Computed values

We ran TASK on orthorhombic Mg₇SiN₆ (space group Ibam) and found that its calculated difference between the minimum direct gap and the fundamental gap with the TASK functional is 0.18 eV.
We ran TASK on trigonal sodium lithium yttrium phosphide (NaLi₂YP₂) (space group P3̄m1) and found that its calculated difference between the minimum direct gap and the fundamental gap with the TASK functional is 1.03 eV.
We ran TASK on CsRbK2Pd2P4 (space group Amm2) and found that its calculated difference between the minimum direct gap and the fundamental gap with the TASK functional is 0.08 eV.
We ran TASK on trigonal magnesium zinc oxide (MgZn₄O₅) (space group P3m1) and found that its calculated difference between the minimum direct gap and the fundamental gap with the TASK functional is 0.00 eV.